First-principles data

Formula  Space group  System  Method  Remark  Isotropic hf interaction constant a of ⁶⁹Ga [MHz]  ⁶⁹Ga anisotropic hyperfine parameter b (A∥ = a + 2b) [MHz]
wurtzite GaN  P6$_3$mc  Cd–In complex ($\mathrm{Cd_{Ga}}$–$\mathrm{In_{Ga}}$), charge +1, spin 1, about C1 symmetry, nucleus: Ga with 4 N at 1.93 to 1.94 Å, 3.89 Å from the atom with the most spin  PBEsol on HSE06 geometries  the isotropic part lacks core polarization  -23.0  0.70